First-principles data

1. MgO2 (space group Pa-3), Li on Mg's site: the study of a defect (r2SCAN, against HSE06's band edges, with one trapped carrier's self-interaction removed) mid-gap defect formation energy in the most favourable chemical-potential limit -0.92 eV
2. monoclinic Pb3TiO5 (space group P21), Sc incorporated on the Ti sublattice: the study of a defect (r2SCAN, against HSE06's band edges, with one trapped carrier's self-interaction removed) mid-gap defect formation energy in the most favourable chemical-potential limit 0.56 eV
3. zinc-blende AlP, Ni incorporated on the Al sublattice: the study of a defect (r2SCAN, against HSE06's band edges) mid-gap defect formation energy in the most favourable chemical-potential limit 1.97 eV
4. monoclinic Ag2Ga2SeS3 (space group C2), As incorporated on the Se sublattice: the study of a defect (r2SCAN, against HSE06's band edges) mid-gap defect formation energy in the most favourable chemical-potential limit 0.95 eV, formation energy of the defect on its preferred site (Fermi level at midgap, most favourable chemical potentials) 0.95 eV
5. rhombohedral NiSi64 (space group R-3m), Zn incorporated on the Si sublattice: the study of a defect (r2SCAN, against HSE06's band edges) mid-gap defect formation energy in the most favourable chemical-potential limit 1.25 eV
6. hexagonal CaZnOS (space group P63mc), K incorporated on the Ca sublattice: the study of a defect (r2SCAN, against HSE06's band edges, with one trapped carrier's self-interaction removed) mid-gap defect formation energy in the most favourable chemical-potential limit 0.95 eV
7. tetragonal MgHgZn2Se4 (space group I-42m), Ni at an interstitial site: the study of a defect (r2SCAN+rVV10, against HSE06's band edges) mid-gap defect formation energy in the most favourable chemical-potential limit 1.63 eV, ΔEf of the interstitial (EF at mid-gap, μ of the pure element) 1.34 eV
8. orthorhombic Rb3InSb2 (space group Ibam), H at an interstitial site: the study of a defect (r2SCAN+rVV10, against HSE06's band edges) mid-gap defect formation energy in the most favourable chemical-potential limit 1.19 eV
9. zinc-blende BP, Sn incorporated on the P sublattice: the study of a defect (r2SCAN, against HSE06's band edges) mid-gap defect formation energy in the most favourable chemical-potential limit 3.07 eV
10. ZrO2 (space group Pca21), interstitial Na: the study of a defect (r2SCAN, against HSE06's band edges, with one trapped carrier's self-interaction removed) mid-gap defect formation energy in the most favourable chemical-potential limit 1.91 eV, ΔEf of the interstitial (EF at mid-gap, μ of the pure element) 1.76 eV
11. α-Ge3N4, Ni incorporated on the Ge sublattice: the study of a defect (r2SCAN, against HSE06's band edges) mid-gap defect formation energy in the most favourable chemical-potential limit 3.43 eV
12. tetragonal Be2GeSiN4 (space group I-4), Co incorporated on the Si sublattice: the study of a defect (r2SCAN, against HSE06's band edges) mid-gap defect formation energy in the most favourable chemical-potential limit 3.34 eV